First-principles data

Q: What does r2SCAN give for a Ga atom (bonded to 4 O; 3.36 Å from the defect) at an O vacancy (charge +2; the missing O was bonded to 3 Ga; nearest metals Ga at 2.7 Å, Ga at 2.7 Å, Ga at 3.3 Å, Zn at 3.3 Å and Ga at 3.3 Å) in non-crystalline Ga-Zn oxide of metal composition Ga:Zn = 2:1 (remark: such values missed their lab check; a learned potential made the glass)?
A: The ⁷¹Ga QCC (C_Q) is -27.7 MHz and the asymmetry parameter η of the electric field gradient tensor is 0.41.